{"compound": "the first transition state in the aqueous cleavage of the Si-N bond of SiH(NH2)2-NHSiH3 (a cluster model of hydrogen-rich nitride or polysilazane) by HF2⁻", "system": "3 further explicit waters, etchant at 1 mol/L, associative path; at this point: Si-F forms", "method": "B3LYP-D4/C-PCM", "d(Si–N) for the bond to the leaving group [Å]": 1.707, "magnitude of the imaginary vibrational frequency [cm⁻¹]": 89, "forming Si–F bond distance [Å]": 2.486, "angle between the incoming and leaving groups at the reaction center [°]": 80}
{"compound": "the first intermediate in the aqueous cleavage of the Si-N bond of Si(NH2)3-NHCH3 (a cluster model of SiCN) by HF with H3O⁺", "system": "3 further explicit waters, etchant at 1 mol/L, its parts already together, associative path; at this point: adduct", "method": "B3LYP-D4/C-PCM", "d(Si–N) for the bond to the leaving group [Å]": 1.877, "Si–O bond distance (new bond) [Å]": 1.815, "entering group–reaction centre–leaving group bond angle [°]": 88}
{"compound": "first intermediate in the cleavage of the Si–N bond of the SiCN cluster model Si(NH2)3-NHSi(CH3)3 by HF in aqueous solution", "system": "3 further explicit waters, etchant at 1 mol/L, associative path; at this point: adduct", "method": "B3LYP-D4/C-PCM", "d(Si–N) for the bond to the leaving group [Å]": 1.731, "Si–F bond distance (new bond) [Å]": 1.716, "entering group–reaction centre–leaving group bond angle [°]": 93}
{"compound": "first-formed intermediate en route to Si-N bond rupture when H3PO4 attacks Si(NH2)3-NHSiF3 (a cluster representing silicon nitride) in water", "system": "3 further explicit waters, etchant at 1 mol/L, associative path; at this point: adduct", "method": "B3LYP-D4/C-PCM", "d(Si–N) for the bond to the leaving group [Å]": 1.754, "Si–O bond distance (new bond) [Å]": 2.053, "entering group–reaction centre–leaving group bond angle [°]": 84}
{"compound": "fourth transition state in the aqueous cleavage of the Si-N bond of SiF3-NHSiH3 (a cluster model of silicon nitride) by OH⁻ with N(CH3)4⁺", "system": "3 further explicit waters, etchant at 1 mol/L, its parts already together, associative path; at this point: Si-N breaks", "method": "B3LYP-D4/C-PCM", "d(Si–N) for the bond to the leaving group [Å]": 2.285, "magnitude of the imaginary vibrational frequency [cm⁻¹]": 175}
{"compound": "the product complex of the gas-phase reaction Si(CH3)2(N(CH3)2)2 + Si(NH2)4 → Si(CH3)2(NH2)(N(CH3)2) + Si(NH2)3(N(CH3)2)", "system": "singlet; second reactant: a molecular model of an amino group; surface modeled: silicon nitride", "method": "ωB97X-D3(BJ)", "Si-N distance (shorter bond that the reaction breaks) [Å]": 3.71, "Si-N Mayer bond order (shorter bond that the reaction breaks)": 0.00, "Si-N distance (longer bond that the reaction breaks) [Å]": 4.15, "Si-N Mayer bond order (longer bond that the reaction breaks)": 0.00, "bond distance d_Si–N of the shorter bond created by the reaction [Å]": 1.72, "MBO of the shorter Si–N bond formed by the reaction": 1.21}
{"compound": "gaseous Si(NMe2)2(OiPr)2", "method": "PBE0-D3(BJ)", "central-atom-to-ligand Si-N distance [Å]": 1.702, "central-atom-to-ligand Si-O distance [Å]": 1.644, "IAO charge on the central Si [e]": 1.63, "Bader partial charge on the Si centre [e]": 3.21}
{"compound": "2nd Si-N scission intermediate (Si nitride model cluster: Si(NH2)2F-NHSiH3, etching species: OH⁻, solvent: water)", "system": "4 further explicit waters, etchant at 1 mol/L, associative path; at this point: adduct", "method": "B3LYP-D4/C-PCM", "d(Si–N) for the bond to the leaving group [Å]": 2.089, "Si–O bond distance (new bond) [Å]": 1.658, "entering group–reaction centre–leaving group bond angle [°]": 88}
{"compound": "fourth transition state in the aqueous cleavage of the Si-N bond of Si(NH2)3-NHSiH3 (a cluster model of silicon nitride) by water (helped by H3PO4)", "system": "3 further explicit waters, etchant at 1 mol/L, associative path; at this point: H transfer", "method": "B3LYP-D4/C-PCM", "d(Si–N) for the bond to the leaving group [Å]": 1.804, "magnitude of the imaginary vibrational frequency [cm⁻¹]": 982}
{"compound": "third intermediate in the aqueous cleavage of the Si-N bond of Si(NH2)2F-NHSiH3 (a cluster model of silicon nitride) by HF", "system": "6 further explicit waters, etchant at 1 mol/L, associative path; at this point: adduct", "method": "B3LYP-D4/C-PCM", "d(Si–N) for the bond to the leaving group [Å]": 1.773, "Si–O bond distance (new bond) [Å]": 1.865, "entering group–reaction centre–leaving group bond angle [°]": 176}
{"compound": "first transition state in the aqueous cleavage of the Si-N bond of Si(OH)3-NHSiH3 (a cluster model of silicon nitride) by H2O2 (keeping its O-O bond)", "system": "3 further explicit waters, etchant at 1 mol/L, associative path; at this point: Si-O forms and H transfer", "method": "B3LYP-D4/C-PCM", "d(Si–N) for the bond to the leaving group [Å]": 1.750, "magnitude of the imaginary vibrational frequency [cm⁻¹]": 350, "forming Si–O bond distance [Å]": 2.009, "angle between the incoming and leaving groups at the reaction center [°]": 81}
{"compound": "second intermediate in Si–N bond cleavage of Si(CH3)2(NH2)-NHSiH3 (SiCN cluster model) by H3PO4 in water", "system": "3 further explicit waters, etchant at 1 mol/L, associative path; at this point: adduct", "method": "B3LYP-D4/C-PCM", "d(Si–N) for the bond to the leaving group [Å]": 2.076, "Si–O bond distance (new bond) [Å]": 1.687, "entering group–reaction centre–leaving group bond angle [°]": 84}
{"compound": "third transition state in the aqueous cleavage of the Si-N bond of Si(OH)2-NH in the ring Si(OH)2NH(SiH2NH)2 (a cluster model of silicon nitride) by H3PO4", "system": "3 further explicit waters, etchant at 1 mol/L, associative path; at this point: Si-N breaks", "method": "B3LYP-D4/C-PCM", "d(Si–N) for the bond to the leaving group [Å]": 2.668, "magnitude of the imaginary vibrational frequency [cm⁻¹]": 84}
{"compound": "fifth intermediate in the aqueous cleavage of the Si-N bond of Si(NH2)3-NHSiH3 (a cluster model of silicon nitride) by HF with H3PO4", "system": "3 further explicit waters, etchant at 1 mol/L, its parts already together, associative path; at this point: adduct", "method": "B3LYP-D4/C-PCM", "d(Si–N) for the bond to the leaving group [Å]": 1.939}
{"compound": "transition state of the first step of aqueous silicon–nitrogen bond cleavage by HF2⁻ in the silicon nitride model compound Si(NH2)3–NHSiF3", "system": "3 further explicit waters, etchant at 1 mol/L, associative path; at this point: Si-F forms", "method": "B3LYP-D4/C-PCM", "d(Si–N) for the bond to the leaving group [Å]": 1.729, "magnitude of the imaginary vibrational frequency [cm⁻¹]": 134, "forming Si–F bond distance [Å]": 2.451, "angle between the incoming and leaving groups at the reaction center [°]": 77}
{"compound": "the first transition state in the aqueous cleavage of the Si-N bond of SiF3-NHSiH3 (a cluster model of silicon nitride) by NH2O⁻", "system": "3 further explicit waters, etchant at 1 mol/L, associative path; at this point: Si-N forms and H transfer", "method": "B3LYP-D4/C-PCM", "d(Si–N) for the bond to the leaving group [Å]": 1.647, "magnitude of the imaginary vibrational frequency [cm⁻¹]": 123, "forming Si–N bond distance [Å]": 2.461, "angle between the incoming and leaving groups at the reaction center [°]": 81}